Calculated properties

When TiSiC2 (space group P3m1) (on the lattice of HfSiC2) is calculated with DFT (PBEsol), the computed energy band gap is 0.54 eV.
We ran HSE06@PBE on ordered In<sub>0.75</sub>Al<sub>0.25</sub>As (space group Cm, #8) (Cm order with 46% unlike pairs) and found that its computed energy band gap is 0.82 eV.
We ran mBJ on 2H-GaAs (+2% biaxial strain in the (10-10) plane, other dimensions held) and found that its computed energy band gap is 1.16 eV. Measurements on GaAs (phase not stated) find a band gap of 1.42 eV (approximate, undoped).
We ran PBE+D3(BJ) on BiSbS3 (space group C2) (+1.2% biaxial strain in the (100) plane) (remark: doubtful: it relaxed to a cell whose proportions differ from the given one's by over 8%) and found that its computed energy band gap is 0.85 eV.
We ran PBE+D3(BJ) on Cd<sub>6</sub>S<sub>3</sub>Se<sub>2</sub>Te (space group P31m, #157) (+3% uniaxial strain along [1-100]) and found that its computed energy band gap is 0.43 eV.
We ran HSE06@PBE on ZrSnO<sub>4</sub> (space group P-3m1, #164) (+0.75% biaxial strain in the (0001) plane) and found that its computed energy band gap is 3.45 eV.
We ran r2SCAN0 on Y<sub>3</sub>InN<sub>4</sub> (space group R-3m, #166) (-2.4% uniaxial strain along [0001], other dimensions held) and found that its computed energy band gap is 2.85 eV.
We ran DFT (r2SCAN) on CoSi<sub>2</sub> (space group I4/mmm, #139) (at 4 GPa) and found that its computed energy band gap is 0.00 eV.
When Sc<sub>3</sub>InGa<sub>2</sub>N<sub>6</sub> (space group C2, #5) is calculated with hybrid DFT (HSE06), the computed energy band gap is 2.83 eV.
We ran DFT (PBE) on TiTaC<sub>2</sub> (space group R3m, #160) (+2% biaxial strain in the (0001) plane) and found that its computed energy band gap is 0.00 eV.
When TiNbMoAl (space group F-43m, #216) is calculated with LDA (VWN), the computed energy band gap is 0.00 eV.
We ran HSE06@PBE on B<sub>12</sub>PbSn (space group P4/mmm, #123) and found that its computed energy band gap is 1.35 eV.